Simulation summary

r2SCAN+rVV10 gives Pd_5 cluster on the clean TiN(100) surface (minimum-energy piled-up or vertical arrangement) a minimum intra-cluster Pd-Pd bond length of 2.67 Å, a nearest-neighbor distance to a surface N atom of 2.04 Å, a Q$_{Bader}$ of the cluster of -1.00 e, a Hirshfeld net spin population N↑ − N↓ of the cluster of 0.0 μ_B and an adhesion energy relative to the free cluster frozen in its supported geometry (positive = bound) of 8.31 eV.

r2SCAN+rVV10 predicts that Pd_6/α-Al$_{2}$O$_{3}$(0001) (clean surface) (minimum-energy piled-up or vertical arrangement) has a minimum intra-cluster Pd-Pd bond length of 2.52 Å, a nearest-neighbor distance to a surface O atom of 2.15 Å, a Q$_{Bader}$ of the cluster of -0.35 e, a Hirshfeld net spin population N↑ − N↓ of the cluster of 1.8 μ_B and an adhesion energy relative to the free cluster frozen in its supported geometry (positive = bound) of 5.32 eV.

r2SCAN+rVV10 predicts that a 5-atom Pd cluster on Cu(111) (lowest heaped or upright form) has a minimum intra-cluster Pd-Pd bond length of 2.64 Å, a nearest-neighbor distance to a surface Cu atom of 2.47 Å, a Q$_{Bader}$ of the cluster of -0.64 e, a Hirshfeld net spin population N↑ − N↓ of the cluster of 0.0 μ_B and an adhesion energy relative to the free cluster frozen in its supported geometry (positive = bound) of 9.28 eV.